[DFT (r2SCAN)] amorphous Ga-Zn oxide (Ga:Zn = 1:5), Ga atom (bonded to 4 O; 3.79 Å from the defect) at an O vacancy holding one H (charge +1; as H on metal; the missing O was bonded to 1 Ga and 3 Zn; nearest metals Ga at 1.7 Å, Zn at 2.0 Å, Zn at 2.3 Å, Zn at 2.4 Å and Zn at 3.4 Å) (remark: not checked against measurements; a learned potential made the glass; without the cell's charged background, about 0.2 eV higher per unit of positive charge; with the core hole its sign may differ): initial-state gallium 1s core-electron binding energy minus its mean value in the film without defects = -0.04 eV, ΔE_B(Ga 1s, initial state) with respect to the same site in the defect-free cell = 0.04 eV
[DFT (r2SCAN)] a-In–Ga–Zn–O with cation ratio In:Ga:Zn = 1:3:2, Ga atom (neighbours O at 1.81, 1.85, 1.87 and 1.88 Å; nearest metal Ga at 2.79 Å; 3.96 Å from the defect) at an O vacancy (charge +2; the missing O was bonded to 1 In and 2 Ga; nearest metals In at 2.2 Å, Ga at 2.4 Å, Ga at 2.8 Å, Ga at 2.9 Å and Zn at 3.0 Å) (remark: not checked against measurements; a learned potential made the glass; without the cell's charged background, about 0.2 eV higher per unit of positive charge; with the core hole its sign may differ): initial-state gallium 1s core-electron binding energy minus its mean value in the film without defects = 0.74 eV, ΔE_B(Ga 1s, initial state) with respect to the same site in the defect-free cell = 0.87 eV
[DFT (r2SCAN)] amorphous Ga-Zn oxide (Ga:Zn = 2:1), Ga atom (bonded to 4 O; 3.51 Å from the defect) at an O vacancy with one H 2.8 Å away (charge -1; as H on metal; the missing O was bonded to 2 Ga and 1 Zn; the metals nearest to the vacant site are Ga at 1.5 Å, Ga at 1.5 Å, Zn at 2.6 Å, Ga at 3.5 Å and Zn at 3.5 Å) (remark: not checked against measurements; a learned potential made the glass; metals trap two of the electrons; without the cell's charged background, about 0.2 eV higher per unit of positive charge; with the core hole its sign may differ): initial-state gallium 1s core-electron binding energy minus its mean value in the film without defects = 0.38 eV, ΔE_B(Ga 1s, initial state) with respect to the same site in the defect-free cell = 0.01 eV
[DFT (r2SCAN)] amorphous Ga-Zn oxide (Ga:Zn = 1:2), Ga atom (bonded to 4 O; 3.89 Å from the defect) at an O vacancy holding two H (charge 0; as two H on metals; the missing O was bonded to 1 Ga and 3 Zn; nearest metals Ga at 1.7 Å, Zn at 2.2 Å, Zn at 2.4 Å, Zn at 2.5 Å and Zn at 3.3 Å) (remark: not checked against measurements; a learned potential made the glass; includes a lasting rearrangement of the glass; with the core hole its sign may differ): initial-state gallium 1s core-electron binding energy minus its mean value in the film without defects = 0.16 eV, ΔE_B(Ga 1s, initial state) with respect to the same site in the defect-free cell = 0.08 eV
[DFT (r2SCAN)] a-In–Ga–Zn–O with cation ratio In:Ga:Zn = 1:4:1, Ga atom (bonded to 4 O; 3.75 Å from the defect) at an O vacancy holding two H (charge +2; as one H on metal and a hydroxyl; the missing O was bonded to 1 In, 1 Ga and 1 Zn; nearest metals Ga at 2.0 Å, In at 2.2 Å, Zn at 2.2 Å, Ga at 3.2 Å and Ga at 3.8 Å) (remark: not checked against measurements; a learned potential made the glass; without the cell's charged background, about 0.2 eV higher per unit of positive charge; with the core hole its sign may differ): initial-state gallium 1s core-electron binding energy minus its mean value in the film without defects = -0.11 eV, ΔE_B(Ga 1s, initial state) with respect to the same site in the defect-free cell = -0.16 eV
[DFT (r2SCAN)] amorphous Ga-Zn-O with Ga:Zn = 5:1, Ga atom (bonded to 4 O; 3.10 Å from the defect) at interstitial H (charge -1; as H on metal; nearest metals Ga at 1.7 Å, Zn at 1.7 Å, Ga at 3.0 Å, Ga at 3.1 Å and Ga at 3.2 Å) (remark: not checked against measurements; a learned potential made the glass; usually not the lowest form at this charge; includes a lasting rearrangement of the glass; without the cell's charged background, about 0.2 eV higher per unit of positive charge; with the core hole its sign may differ): initial-state gallium 1s core-electron binding energy minus its mean value in the film without defects = -0.67 eV, ΔE_B(Ga 1s, initial state) with respect to the same site in the defect-free cell = -0.10 eV
[DFT (r2SCAN)] a-In–Ga–Zn–O with cation ratio In:Ga:Zn = 2:1:2, Ga atom (bonded to 5 O; 3.66 Å from the defect) at an O vacancy (charge +2; the missing O was bonded to 2 In and 1 Zn; nearest metals In at 2.3 Å, Zn at 2.6 Å, Zn at 2.8 Å, In at 2.9 Å and Zn at 3.2 Å) (remark: not checked against measurements; a learned potential made the glass; without the cell's charged background, about 0.2 eV higher per unit of positive charge; with the core hole its sign may differ): initial-state gallium 1s core-electron binding energy minus its mean value in the film without defects = 0.22 eV, ΔE_B(Ga 1s, initial state) with respect to the same site in the defect-free cell = 0.09 eV
[DFT (r2SCAN)] am-Ga2O3, Ga atom (bonded to 5 O; to 6 O without the defect; 2.10 Å from the defect) at an O vacancy (charge +2; the missing O was bonded to 4 Ga; nearest metals Ga at 2.1 Å, Ga at 2.2 Å, Ga at 2.3 Å, Ga at 2.5 Å and Ga at 3.4 Å) (remark: not checked against measurements; a learned potential made the glass; without the cell's charged background, about 0.2 eV higher per unit of positive charge; with the core hole its sign may differ): initial-state gallium 1s core-electron binding energy minus its mean value in the film without defects = 0.34 eV, ΔE_B(Ga 1s, initial state) with respect to the same site in the defect-free cell = 0.65 eV
[DFT (r2SCAN)] amorphous Ga-Zn-O with Ga:Zn = 1:1, Ga atom (bonded to 4 O; 3.13 Å from the defect) at an O vacancy holding one H (charge -1; as H on metal; the missing O was bonded to 1 Ga and 3 Zn; nearest metals Ga at 1.8 Å, Zn at 2.6 Å, Zn at 2.6 Å, Zn at 2.7 Å and Ga at 2.8 Å) (remark: not checked against measurements; a learned potential made the glass; metals trap two of the electrons; includes a lasting rearrangement of the glass; without the cell's charged background, about 0.2 eV higher per unit of positive charge; with the core hole its sign may differ): initial-state gallium 1s core-electron binding energy minus its mean value in the film without defects = 0.39 eV, ΔE_B(Ga 1s, initial state) with respect to the same site in the defect-free cell = 0.02 eV
[DFT (r2SCAN)] amorphous In-Ga-O with In:Ga = 2:1, Ga atom (bonded to 5 O; 2.99 Å from the defect) at interstitial H (charge +1; as a hydroxyl; nearest metals In at 2.6 Å, In at 2.6 Å, In at 2.8 Å, Ga at 2.8 Å and Ga at 3.0 Å) (remark: not checked against measurements; a learned potential made the glass; without the cell's charged background, about 0.2 eV higher per unit of positive charge; with the core hole its sign may differ): initial-state gallium 1s core-electron binding energy minus its mean value in the film without defects = 0.18 eV, ΔE_B(Ga 1s, initial state) with respect to the same site in the defect-free cell = 0.10 eV
[DFT (r2SCAN)] a-In–Ga–Zn–O with cation ratio In:Ga:Zn = 3:1:2, Ga atom (bonded to 4 O; 2.35 Å from the defect) at two interstitial H from a split H2 (charge 0; as one H on metal and a hydroxyl; the metals nearest to either H are Zn at 1.6 Å, Zn at 1.9 Å, Ga at 2.3 Å, Zn at 2.5 Å and In at 2.7 Å) (remark: not checked against measurements; a learned potential made the glass; includes a lasting rearrangement of the glass; with the core hole its sign may differ): initial-state gallium 1s core-electron binding energy minus its mean value in the film without defects = 0.59 eV, ΔE_B(Ga 1s, initial state) with respect to the same site in the defect-free cell = 0.55 eV
[DFT (r2SCAN)] amorphous In-Ga oxide (In:Ga = 1:5), Ga atom (bonded to 5 O; 3.46 Å from the defect) at an O vacancy holding one H (charge +1; as H on metal; the missing O was bonded to 1 In and 2 Ga; nearest metals Ga at 1.7 Å, Ga at 1.8 Å, In at 2.6 Å, Ga at 3.3 Å and In at 3.7 Å) (remark: not checked against measurements; a learned potential made the glass; without the cell's charged background, about 0.2 eV higher per unit of positive charge; with the core hole its sign may differ): initial-state gallium 1s core-electron binding energy minus its mean value in the film without defects = 0.03 eV, ΔE_B(Ga 1s, initial state) with respect to the same site in the defect-free cell = 0.03 eV
[DFT (r2SCAN)] amorphous In-Ga-Zn oxide (In:Ga:Zn = 5:1:3), Ga atom (bonded to 5 O; 3.63 Å from the defect) at interstitial H (charge +1; as a hydroxyl; nearest metals Zn at 2.3 Å, Zn at 2.4 Å, Zn at 2.6 Å, In at 2.8 Å and Zn at 3.0 Å) (remark: not checked against measurements; a learned potential made the glass; without the cell's charged background, about 0.2 eV higher per unit of positive charge; with the core hole its sign may differ): initial-state gallium 1s core-electron binding energy minus its mean value in the film without defects = -0.30 eV, ΔE_B(Ga 1s, initial state) with respect to the same site in the defect-free cell = -0.03 eV
[DFT (r2SCAN)] amorphous In-Ga oxide (In:Ga = 1:2), Ga atom (neighbours O at 1.82, 1.86, 1.88 and 1.88 Å; nearest metal Ga at 2.98 Å), defect-free, quenched sample 5 (remark: not checked against measurements; a learned potential made the glass): initial-state gallium 1s core-electron binding energy minus its mean value in the film without defects = -0.09 eV
[DFT (r2SCAN)] amorphous In-Ga-Zn oxide (In:Ga:Zn = 2:3:1), Ga atom (bonded to 4 O; to 5 O without the defect; 2.49 Å from the defect) at interstitial H (charge +1; as a hydroxyl; nearest metals Ga at 2.3 Å, Ga at 2.5 Å, Ga at 2.5 Å, Ga at 2.9 Å and Zn at 3.0 Å) (remark: not checked against measurements; a learned potential made the glass; includes a lasting rearrangement of the glass; without the cell's charged background, about 0.2 eV higher per unit of positive charge; with the core hole its sign may differ): initial-state gallium 1s core-electron binding energy minus its mean value in the film without defects = 0.13 eV, ΔE_B(Ga 1s, initial state) with respect to the same site in the defect-free cell = -0.03 eV
[DFT (r2SCAN)] a-In–Ga–Zn–O with cation ratio In:Ga:Zn = 1:3:6, Ga atom (bonded to 4 O; to 5 O without the defect; 2.22 Å from the defect) at an O vacancy (charge 0; the missing O was bonded to 1 Ga and 3 Zn; nearest metals Zn at 1.5 Å, Ga at 2.2 Å, Zn at 2.4 Å, Zn at 2.6 Å and Ga at 3.1 Å) (remark: not checked against measurements; a learned potential made the glass; it may ionize in a larger cell; with the core hole its sign may differ): initial-state gallium 1s core-electron binding energy minus its mean value in the film without defects = 0.34 eV, ΔE_B(Ga 1s, initial state) with respect to the same site in the defect-free cell = 0.19 eV
[DFT (r2SCAN)] amorphous In-Ga-Zn oxide (In:Ga:Zn = 3:2:1), Ga atom (bonded to 5 O; 2.94 Å from the defect) at interstitial H (charge -1; as H on metal; nearest metals In at 1.9 Å, In at 2.2 Å, In at 2.7 Å, In at 2.8 Å and Ga at 2.9 Å) (remark: not checked against measurements; a learned potential made the glass; usually not the lowest form at this charge; without the cell's charged background, about 0.2 eV higher per unit of positive charge; with the core hole its sign may differ): initial-state gallium 1s core-electron binding energy minus its mean value in the film without defects = 0.09 eV, ΔE_B(Ga 1s, initial state) with respect to the same site in the defect-free cell = 0.04 eV
[DFT (r2SCAN)] a-In–Ga–Zn–O with cation ratio In:Ga:Zn = 2:1:1, Ga atom (neighbours O at 1.82, 1.83 and 1.93 Å; H at 1.57 Å; nearest metal In at 3.13 Å; 1.57 Å from the defect) at an O vacancy holding one H (charge -1; as H on metal; the missing O was bonded to 1 In and 2 Ga; nearest metals Ga at 1.9 Å, Ga at 2.0 Å, In at 2.3 Å, In at 3.0 Å and Zn at 3.5 Å) (remark: not checked against measurements; a learned potential made the glass; it may ionize in a larger cell; metals trap two of the electrons, and in HSE06 such forms are almost never as stable as charge +1; without the cell's charged background, about 0.2 eV higher per unit of positive charge; with the core hole its sign may differ): initial-state gallium 1s core-electron binding energy minus its mean value in the film without defects = -0.01 eV, ΔE_B(Ga 1s, initial state) with respect to the same site in the defect-free cell = 0.19 eV
[DFT (r2SCAN)] amorphous In-Ga-O with In:Ga = 3:1, Ga atom (bonded to 5 O; 2.29 Å from the defect) at interstitial H (charge -1; as a hydroxyl; nearest metals Ga at 2.3 Å, Ga at 2.4 Å, In at 2.8 Å, In at 3.0 Å and In at 3.1 Å) (remark: not checked against measurements; a learned potential made the glass; it may ionize in a larger cell; metals trap two of the electrons, and in HSE06 such forms are almost never as stable as charge +1; without the cell's charged background, about 0.2 eV higher per unit of positive charge; with the core hole its sign may differ): initial-state gallium 1s core-electron binding energy minus its mean value in the film without defects = -0.30 eV, ΔE_B(Ga 1s, initial state) with respect to the same site in the defect-free cell = 0.01 eV
[DFT (r2SCAN)] a-In–Ga–Zn–O with cation ratio In:Ga:Zn = 1:1:2, Ga atom (bonded to 4 O; 3.60 Å from the defect) at an O vacancy with one H 4.8 Å away (charge -1; as H on metal; the missing O was bonded to 1 In and 2 Zn; the metals nearest to the vacant site are In at 1.4 Å, Zn at 2.0 Å, Zn at 2.5 Å, Zn at 3.1 Å and Zn at 3.3 Å) (remark: not checked against measurements; a learned potential made the glass; metals trap two of the electrons, and in HSE06 such forms are almost never as stable as charge +1; without the cell's charged background, about 0.2 eV higher per unit of positive charge; with the core hole its sign may differ): initial-state gallium 1s core-electron binding energy minus its mean value in the film without defects = 0.03 eV, ΔE_B(Ga 1s, initial state) with respect to the same site in the defect-free cell = 0.05 eV
[DFT (r2SCAN)] amorphous In-Ga oxide (In:Ga = 1:1), Ga atom (bonded to 4 O; 3.91 Å from the defect) at an O vacancy holding one H (charge -1; as H on metal; the missing O was bonded to 1 In and 2 Ga; nearest metals Ga at 1.6 Å, Ga at 1.6 Å, In at 2.3 Å, In at 3.4 Å and Ga at 3.6 Å) (remark: not checked against measurements; a learned potential made the glass; metals trap two of the electrons, and in HSE06 such forms are almost never as stable as charge +1; without the cell's charged background, about 0.2 eV higher per unit of positive charge; with the core hole its sign may differ): initial-state gallium 1s core-electron binding energy minus its mean value in the film without defects = 0.04 eV, ΔE_B(Ga 1s, initial state) with respect to the same site in the defect-free cell = 0.01 eV
[DFT (r2SCAN)] amorphous InGaZnO4 with a low mass density of 5.53 g cm⁻³, Ga atom (bonded to 4 O; 3.92 Å from the defect) at an O vacancy (charge +2; the missing O was bonded to 1 In, 1 Ga and 2 Zn; nearest metals Zn at 1.5 Å, Ga at 2.3 Å, In at 2.4 Å, Ga at 3.2 Å and Zn at 3.3 Å) (remark: not checked against measurements; a learned potential made the glass; without the cell's charged background, about 0.2 eV higher per unit of positive charge; with the core hole its sign may differ): initial-state gallium 1s core-electron binding energy minus its mean value in the film without defects = -0.04 eV, ΔE_B(Ga 1s, initial state) with respect to the same site in the defect-free cell = 0.41 eV